First-principles data

Compound, Space group, Case, Method, Remark, Total magnetic moment per atom [μ_B/atom]
Ni₆SnFe, "P4/mmm, No. 123", -, SOGGA, -, 0.63
Ni₈Pt, "I4/mmm, No. 139", spins ferromagnetic, PBEsol, -, 0.61
PbCo₄Fe₈Ge₃, "P4̄3m, No. 215", -, r2SCAN, -, 1.55
GaCo₂Ir₂Cr₂Si, "P4̄m2, No. 115", -, r2SCAN, -, 0.88
CuGeO₃, "R3c, No. 161", -, LDA, "doubtful: the run may have ended in a false, metastable or unconverged electronic or spin state", 0.00
Ir₄Co₄RhHf₃, "P2/m, No. 10", -, PBEsol, -, 0.08
CrRaS₂, "P4/nmm, No. 129", spins alternating (100) planes, SCAN, -, 0.00
CrLiS₂, "P3̄m1, No. 164", on the lattice of LiCrSe2, WC, -, 0.75
Ni₃Au₄Mo, "I4/mmm, No. 139", at 6 GPa, PBEsol, -, 0.04
C₁₈H₁₉Br₂FeN₆O₃S₂, "Cc, No. 9", -, optPBE-vdW, -, 0.02
CePtIn2, Cmcm, -, PBEsol, -, 0.14
PrKS₂, "R3̄m, No. 166", +1.6% biaxial strain in the (0001) plane, vdW-DF2, -, 0.50
Eu2Zn7Al, P-4m2, +1% uniaxial strain along [110], PBEsol, -, 1.38
Mn₃Hg₃Se₂Te₄, "P3m1, No. 156", -, vdW-DF, -, 1.24
RhFeTaTi, "F4̄3m, No. 216", -, r2SCAN, -, 0.40
VTa₂TiS₈, "P2/m, No. 10", -, r2SCAN+D3(BJ)-ATM, -, 0.16